Within GGA-PBEsol, a neutral Al-site vacancy in Al₂NiTi (space group #123) (supercell of 32 atoms) is found to have a density of states within about 0.4 eV of the Fermi level of 0.660 states/eV per atom.
Within GGA-PBEsol, Sn substituting for Si in HfSi2O6 (space group C2/c) (25% Sn) is found to have a calculated widest gap near the Fermi level of 3.831 eV and a calculated gap between filled and empty levels of 3.831 eV.
Within LDA, AuMn₂N (space group #166) (remark: doubtful: it includes the strain energy of another functional's geometry) is found to have a formation energy of -0.29 eV/atom.
Within HSE, the (112̄0) GaPd₂Ba surface (space group #166) (4.4 Å thin film) (remark: doubtful) is found to have a density of states within about 0.2 eV of the Fermi level of 0.543 states/eV per atom.